[r²SCAN+rVV10] fluorinated hexagonal wurtzite (P6_3mc) ZnO(10-10) with 11.9 F/nm², top Zn atom (originally bonded to 4 F and 1 O) carrying 2 CH3 (the surface has 2 F fewer), 1.34 nm² supercell (remark: a state may be metastable; the surface is metastable, as it has a lower form): net Bader charge on the Zn atom = 0.89 e, total Bader charge on the ligands = -0.68 e, outward displacement Δz of the zinc atom = 1.61 Å, remaining surface coordination of the Zn atom, ligands excluded = 0.0
[r²SCAN+rVV10] δ-ZnCl2(100), top Zn atom (originally bonded to 4 Cl) carrying 1 Me2amd (the surface has 1 Cl fewer; Me2amd = N,N'-dimethylacetamidinate), 1.82 nm² cell: net Bader charge on the Zn atom = 1.20 e, total Bader charge on the ligands = -0.46 e, outward displacement Δz of the zinc atom = 0.08 Å, shortest bond length between the Zn atom and the surface = 2.26 Å, remaining surface coordination of the Zn atom, ligands excluded = 3